Calculated properties

At the MACE-MPA-0 (machine-learned potential) level, Pt6ZrSi4 (P-6m2) shows a bulk modulus B of 193 GPa.
At the r²SCAN level, RbSr2O6I (R-3) shows a formation energy of -1.90 eV/atom.
According to optB88-vdW, Mo3TaTi2 (P3m1) has a density of states N(E) averaged over approximately E_F ± 0.2 eV of 1.176 states/eV per atom.
According to LDA, BiAuKRb (P21/m) has an effective mass of electrons of 0.31 m_e.
At the evGW0@r²SCAN level, Ag2CaGeS4 (I222) (uniaxially strained by -0.75% along [100]) shows a calculated smallest valence-to-conduction band gap at the same k-point of 2.235 eV.
At the BEEF-vdW level, Mo2TiSb (P42/mmc) shows a formation energy of -0.17 eV/atom.
At the EAM (force field) level, AlCo2Pt (I-4m2) shows a bulk modulus B of 176 GPa.
At the PBEsol level, Tl2SnMg2Te4 (C2/m) shows an effective mass of electrons of 0.16 m_e.
According to SevenNet-0 (machine-learned potential), Cu3AuMg2 (R-3m) has a G_VRH of 31.14 GPa, a VRH Young's modulus of 84.66 GPa, a C11 of 141.7 GPa, a C12 of 73.96 GPa, a C13 of 78.01 GPa and a C33 of 161.5 GPa.
At the r²SCAN+rVV10 level, GaTa2C (R3m) (remark: doubtful: it includes the strain energy of another functional's geometry) shows a formation energy of -0.60 eV/atom.
At the r²SCAN+rVV10 level, BiSc3SeTe5 (Cm) (+2% equibiaxial strain in (100)) shows an energy relative to the unstrained structure of 6.382 meV atom⁻¹ and a mean in-plane stress (negative in compression) of 1.645 GPa.
At the r²SCAN level, MgHgS2 (I-42d) (remark: without LO-TO splitting) shows an ω_max(Γ) of 356 cm^-1.